First-principles data

We ran PET-OMat-S (machine-learned potential) on arsenic incorporated on the silicon sublattice (As_Si) (next to 5 Ge and 5 W) in WGeSi (Cm) (1/12 substitution) and found that its ΔE_sub is 0.88 eV.

When tantalum incorporated on the tungsten sublattice (Ta_W) (next to 3 S and 3 Se) in WMoSSe₃ (P3m1) (1/6 substitution) is calculated with PBE+D3(BJ), the ΔE_sub is -0.77 eV.

When bromine incorporated on the sulfur sublattice (Br_S) in TaWS₂Se₂ (P6̄m2) (1/8 substitution) is calculated with r2SCAN+rVV10 (remark: doubtful: it includes the strain energy of another functional's geometry), the ΔE_sub is 1.36 eV.

We ran SevenNet-0 (machine-learned potential) on gallium incorporated on the aluminum sublattice (Ga_Al) in ScAlO₃ (R32) (1/8 substitution) and found that its ΔE_sub is 2.82 eV.

When substitutional vanadium in α-Ti (1/36 substitution) is calculated with MACE-MPA-0 (machine-learned potential), the ΔE_sub is 0.53 eV.

We ran r2SCAN on tungsten incorporated on the titanium sublattice (W_Ti) in HfTiN₂ (P4/mmm) (1/8 substitution) and found that its ΔE_sub is 3.88 eV.

When scandium incorporated on the vanadium sublattice (Sc_V) in Hf₂VTiSi₄ (Pm) (1/4 substitution) is calculated with r2SCAN (remark: doubtful: it includes the strain energy of another functional's geometry), the ΔE_sub is -1.09 eV.

When tellurium incorporated on the selenium sublattice (Te_Se) in HfSSe (P6̄m2) (1/8 substitution) is calculated with PBE+D3(BJ), the ΔE_sub is 0.80 eV.